[DFT-r2SCAN] scandium hafnium carbide Sc3Hf11C13 in No. 166: shear modulus μ = 160 GPa, Young's modulus = 381 GPa
[DFT-r2SCAN] BaCa(O2)2 in No. 29: net magnetic moment μ = 0.00 μB/atom
[DFT-r2SCAN] RbCuGeS3 in No. 15: shear modulus μ = 16 GPa, Young's modulus = 42 GPa
[r2SCAN+rVV10] KXe34F in No. 187, (21-31) surface: surface energy = 0.05 J/m^2
[r2SCAN+rVV10] KBa2AsO in No. 62: calculated energy gap = 1.05 eV
[r2SCAN+rVV10] Sn3(SO4)2(SeO4)4 in No. 2: V/N = 13.4 Å3/atom
[DFT-r2SCAN] lutetium aluminum oxide Lu3AlO6 in No. 148: V/N = 12.4 Å3/atom
[DFT-r2SCAN] lithium lead oxide Li2PbO3 in No. 15 (remark: no self-trapped carrier was found): electron self-trapping energy = 0.00 eV
[DFT-r2SCAN] L21 Co2TaGa: bulk modulus B0 = 219 GPa
[DFT-r2SCAN] monazite-type SrSeO4: bulk modulus B0 = 61 GPa
[DFT-r2SCAN] strontium lanthanum oxide SrLa2O4 in No. 63: crystal density = 5.86 g/cm3, formation energy with respect to competing phases = 77 meV per atom, cohesion energy = 6.40 eV per atom
[r2SCAN+rVV10] Ni2NbSn in Fm-3m: bulk modulus B0 = 195 GPa